Fe₈Sn₂B₃ (Pmmn, No. 59) by r²SCAN => mean Bader basin volume (Fe) 11.0 Å³, mean Bader basin volume (Sn) 19.7 Å³, mean Bader basin volume (B) 7.9 Å³
LaAuZnGa₂ (I4̄m2, No. 119) by r²SCAN => mean Bader basin volume (La) 22.7 Å³, mean Bader basin volume (Au) 24.8 Å³, mean Bader basin volume (Zn) 16.6 Å³, mean Bader basin volume (Ga) 18.3 Å³
Sc₂MnIr₃ (P6₃/mmc, No. 194) by r²SCAN => mean Bader basin volume (Sc) 10.7 Å³, mean Bader basin volume (Mn) 11.5 Å³, mean Bader basin volume (Ir) 21.6 Å³
Sr₃Au₃Sn₈ (C2/m, No. 12) by r²SCAN => mean Bader basin volume (Sr) 20.2 Å³, mean Bader basin volume (Au) 28.6 Å³, mean Bader basin volume (Sn) 28.6 Å³
TiMnC (P6̄2m, No. 189) by r²SCAN => mean Bader basin volume (Ti) 8.1 Å³, mean Bader basin volume (Mn) 10.2 Å³, mean Bader basin volume (C) 10.4 Å³
Nb₂IrB₂ (Immm, No. 71) by r²SCAN => mean Bader basin volume (Nb) 12.4 Å³, mean Bader basin volume (Ir) 17.6 Å³, mean Bader basin volume (B) 8.9 Å³
SrNi₂P₄ (Fddd, No. 70) by r²SCAN => mean Bader basin volume (Sr) 17.7 Å³, mean Bader basin volume (Ni) 13.2 Å³, mean Bader basin volume (P) 18.2 Å³
Pd5CuBi2 (Pmma) by r²SCAN => mean Bader basin volume (Pd) 17.0 Å³, mean Bader basin volume (Cu) 12.9 Å³, mean Bader basin volume (Bi) 19.4 Å³
β-LiPb by r²SCAN => mean Bader basin volume (Li) 4.0 Å³, mean Bader basin volume (Pb) 40.4 Å³
Ca₃RhIn₃Sn₂ (P6̄2m, No. 189) by r²SCAN => mean Bader basin volume (Ca) 14.8 Å³, mean Bader basin volume (Rh) 26.8 Å³, mean Bader basin volume (In) 26.2 Å³, mean Bader basin volume (Sn) 38.0 Å³
IrP2 (P21/c) by r²SCAN => mean Bader basin volume (Ir) 16.5 Å³, mean Bader basin volume (P) 14.7 Å³
Y₃Mg₃Pd₂Pt (P6̄2m, No. 189) by r²SCAN => mean Bader basin volume (Y) 17.1 Å³, mean Bader basin volume (Mg) 7.6 Å³, mean Bader basin volume (Pd) 37.7 Å³, mean Bader basin volume (Pt) 44.4 Å³